First-principles data

With AM05+U+SOC, we obtain for La at the Nb position in 2H-niobium disulfide (1 in 8) a N(E) within ~0.4 eV of EF of 0.649 states/eV per atom.

Calculations on a neutral Si vacancy in CaIrCoSi2 (space group I-4m2) (25-atom cell) with PBEsol yield a N(E) within ~0.4 eV of EF of 0.547 states/eV per atom.

With r²SCAN, we obtain for a neutral native N interstitial in YHf2Zr3N6 (space group P-1, No. 2) (36-atom cell) a N(E) within ~0.4 eV of EF of 0.254 states/eV per atom.

With r²SCAN+SOC, we obtain for W at the Cu position in SrCuO2 (space group Cmcm, No. 63) (25% W) a N(E) within ~0.4 eV of EF of 0.189 states/eV per atom.